| Compound | Space group | Theory | Result |
|---|---|---|---|
| SrRh₃Ge₂ | P6/mmm | r²SCAN | energy of formation -0.76 eV per atom |
| MnP2O7 | P-1 | r2SCAN+U | Curie Weiss temperature 8.4 K |
| lutetium oxycarbonate | Fmm2 | r2SCAN+SOC | valence spin splitting 2 meV; conduction spin splitting 26 meV |
| AuZr₆N₄ | Cmcm | r²SCAN | width of hyperbolic range 0.00 eV; mean interband ε2 from 800 to 2500 nm 41 |
| Mo₂Pd₃Pt₄ | C2/m | r²SCAN | mean Bader basin volume (Mo) 12.6 Å³; mean Bader basin volume (Pd) 14.3 Å³; mean Bader basin volume (Pt) 16.7 Å³ |
| Tl₃AsSe₄ | Pnma | HSE | calculated least direct gap 1.39 eV; calculated band gap with spin-orbit coupling 1.25 eV; calculated least direct gap with spin-orbit coupling 1.33 eV |
| AgGa₆Al₂ | P-6m2 | r²SCAN | interband ε2 (0.5 eV) 314; interband ε2 (0.75 eV) 116; interband ε2 (1 eV) 75; interband ε2 (1.25 eV) 53; interband ε2 (1.5 eV) 34; interband ε2 (2 eV) 14 |
| Na₃Pb₂PaTe₆ | C2/m | r2SCAN+rVV10 | energy of formation -0.93 eV per atom |
| Y₆GaP₂Se₃ | C2/m | r²SCAN | unscreened plasma energy of free electrons 3.08 eV; least unscreened plasma energy over polarisations 2.75 eV; lowest plasmon 16.24 eV; sunlight absorbed by an opaque piece 62 %; daylight through a 10 nm film 58 %; width of hyperbolic range 0.00 eV |
| VNICl₃ | P-1 | r2SCAN+U+rVV10 shifted to the HSE06 gap | refractive index at long wavelengths 2.24; electronic permittivity 5.03; refractive index at 589 nm 2.47; birefringence at long wavelengths 0.670; birefringence at 589 nm 0.846; onset of direct absorption at 1 per μm 2.43 eV |
| La₂Ni₃AgSn₄ | P-4m2 | r²SCAN | calculated band gap 0.00 eV |
| RuRhPt2 | Cm | r²SCAN | nearest neighbours (Ru–Rh) 2.66 Å; nearest neighbours (Rh–Pt) 2.68 Å; nearest neighbours (Ru–Pt) 2.70 Å |
| NiZr₆N₄ | Cmcm | r²SCAN | plasma frequency 3.18 eV; rms Fermi velocity 3.43 ×10⁵ m/s; resistivity times mean free path 18.5 ×10⁻¹⁶ Ω m²; lowest plasma frequency 2.49 eV; highest plasma frequency 3.69 eV; resistivity times mean free path along best axis 14.1 ×10⁻¹⁶ Ω m² |
| La4Ni2Ag5 | P2/m | r²SCAN | width of hyperbolic range 0.00 eV; mean interband ε2 from 800 to 2500 nm 37 |
| La2Ir5Ga2 | R-3m | r²SCAN | electrons per atom (filled shells, La 5d) 2.2; band centre from the Fermi level (filled shells, La 5d) -2.98 eV; electrons per atom (filled shells, La 4f) 0.2; band centre from the Fermi level (filled shells, La 4f) -2.07 eV; electrons per atom (filled shells, Ir 5d) 8.0; band centre from the Fermi level (filled shells, Ir 5d) -2.83 eV |
| Sc₄Pd₂AuGa | R-3m | r²SCAN | bulk modulus 110 GPa |